Crystal; Space group; Method; Remark; Result
Cu1 O4 Ru1 Zn1; Imma; r2SCAN; -; Curie-Weiss temperature θ_CW 210 K
TiCoPtZn; F-43m; r2SCAN; -; Curie-Weiss temperature θ_CW 238 K
Co1 Eu1 O7 P2; P-1; r2SCAN+U; -; Curie-Weiss temperature θ_CW -5.4 K
Au2 Ga1 Ni1 O4; P-3m1; r2SCAN; -; Curie-Weiss temperature θ_CW 114 K
Eu2GeI6; P-31m; r2SCAN+U; -; Curie-Weiss temperature θ_CW 4.2 K
Co8 Rh1 S8; Fm-3m; r2SCAN; The state that began with all its spins parallel has lost its moments, and lies 2.2 meV per spin above this order in r2SCAN, which is far less than parallel spins do in the model. So its spins don't follow the model, and none of these values can be relied on; Curie-Weiss temperature θ_CW -366 K
Co1 Se3 Y4; P2/c; r2SCAN; -; "Curie-Weiss temperature θ_CW -279 K; magnon bandwidth 391 meV; maximum spin-wave velocity 210 km s⁻¹; minimum magnon velocity v_min 86 km s⁻¹"
Au1 Ni1 O2; P63/mmc; r2SCAN; -; Curie-Weiss temperature θ_CW 193 K